Simulation summary

Formula; Symmetry; Case; Theory; Result
NiSc₅; C2/m; under an applied pressure of 4 GPa; r²SCAN; "longest distance from Sc to its first shell of neighbours 3.728 Å; change in volume -5.694 %"
NbTa₂PO₁₀; Cm; -; PET-OMat-S (machine-learned potential); "shear modulus (Hill average) 69.64 GPa; Young's modulus (Hill average) 177.2 GPa; Poisson's ratio (Hill average) 0.272; longitudinal speed of sound in a polycrystal 5.881 km/s; transverse speed of sound in a polycrystal 3.292 km/s; elastic Debye temperature 477.6 K"
AuCs₅O₂Se; P4/mmm; -; r²SCAN; formation energy -1.20 eV/atom
pseudobrookite TiSc₂O₅; -; (001)-plane biaxial strain: +2.4%; HSE; computed smallest direct gap 4.804 eV